Calculated properties

When orthorhombic Ca$_{2}$Cu$_{2}$Ga(001) surface (Immm) is calculated with r2SCAN meta-GGA, the r2SCAN molecular adsorption energy of N$_{2}$ is -0.42 eV.

When trigonal Mo$_{2}$Al(01$\bar{1}$1) surface (P$\bar{3}$m1) is calculated with r2SCAN meta-GGA, the r2SCAN molecular adsorption energy of N$_{2}$ is -0.95 eV.

We ran HSE06 hybrid DFT on CaHfO3 (R3c) and found that its calculated direct band gap is 6.43 eV, its ρ$_{calc}$ is 6.79 g cm⁻³ and its energy above the convex hull of competing phases is 12 meV atom⁻¹.

We ran DFT (PBEsol) on Zr5C3N2 (R-3m) and found that its incompressibility is 249 GPa.

When monoclinic K$_{2}$AuAsS$_{4}$ (P2$_{1}$/m) is calculated with r²SCAN+rVV10, the mean atomic volume is 26.2 Å3/atom.

We ran r2SCAN meta-GGA on rhombohedral Cr$_{2}$Rh$_{2}$C (R$\bar{3}$m) and found that its largest local moment is 1.02 μB, its net magnetization is 0.00 T, its absolute spin polarisation at the Fermi level is 0.00 % and its E(lowest non-FM order) − E(FM) is -38 meV per magnetic atom.

We ran r2SCAN meta-GGA on triclinic MgSc$_{6}$S$_{8}$(212) surface (P$\bar{1}$) and found that its surface energy is 0.60 J/m2.

We ran r2SCAN meta-GGA on orthorhombic HfNb$_{8}$B$_{12}$ (Immm) and found that its heat of formation is -0.87 eV/atom.